We ran HSE on Ca3Hg2As4 (space group C2/m) and found that its formation energy is -0.79 eV/atom. We ran r2SCAN+D3(BJ) on C10H6Cl2N2O4 (space group P-1) and found that its formation energy is -0.32 eV/atom. We ran GAM on TiNiB (space group P-3m1) and found that its formation energy is -0.48 eV/atom. We ran MS2 on TaCrIr6 (space group P4/mmm) (remark: doubtful: it includes the strain energy of another functional's geometry) and found that its formation energy is -0.42 eV/atom. When IrPtPd4Au2 (space group I4/mmm) is calculated with HSE, the formation energy is 0.01 eV/atom. We ran HSE06+D3(BJ) on 1T-PdSe2 and found that its formation energy is -0.34 eV/atom. When TaNi7 (space group Fm-3m) is calculated with GGA-PBEsol, the formation energy is -0.13 eV/atom. We ran HSE on Sr2WTiO6 (space group C2/m) and found that its formation energy is -2.81 eV/atom. We ran DFT-LDA on Cd3MgS3Te (space group Amm2) (remark: doubtful: it includes the strain energy of another functional's geometry) and found that its formation energy is -0.65 eV/atom. We ran MACE-MPA-0 (machine-learned potential) on CaPd2GeSi (space group P4/nmm) and found that its formation energy is -0.73 eV/atom. When SrIn2As2 (space group R-3m) is calculated with GGA-PBEsol, the formation energy is -0.61 eV/atom. We ran SevenNet-0 (machine-learned potential) on Hf7Rh6 (space group R-3m) and found that its formation energy is -0.68 eV/atom.